bare Ag(111), surface Ag atom (bonded to 9 Ag, and to Cl of the adsorbate; level with the adsorbate-free surface's top heavy atom; one of 3 alike) beside the adsorbed product of the step MoO2Cl2 → MoO2Cl* + Cl*, coverage 0.87 per nm² by PBEsol ΔSCF on r2SCAN+rVV10 geometries (remark: its lab check passed, but had no case like this; the product may have lower forms) => Ag 3d5/2 binding energy (referenced to the Fermi level, calibrated to one measured line) 368.08 eV, Ag 3d5/2 CLS relative to the substrate component -0.23 eV